crystal & system & theory & remark & result \\
\hline
α-Al$_{2}$O$_{3}$ & germanium–vacancy complex ($\mathrm{Ge_{Al}}$–$\mathrm{V_{O}}$), overall spin moment 1 μB when the defect charge is +2, 0 μB when it is +1 & HISS & one charge is never the lowest (negative U); such values missed their lab check & vertical emission energy if radiative (electron capture at charge +2) 4.56 eV; vertical photoionization energy (electron release from charge +1) 8.61 eV; vertical emission energy if radiative (hole capture at charge +1) 0.84 eV; vertical photoionization energy (hole release from charge +2) 4.88 eV \\
NH$_{2}$* → NH* + H* on Ru/Si-terminated CsCl-type RuSi(110) with 14.4 Si/nm² preadsorbed & cell cross-section 0.97 nm^2 & optB88-vdW//rev-vdW-DF2 & not checked against measurements; the surface itself rearranges & reaction energy (each species adsorbed separately) -0.39 eV \\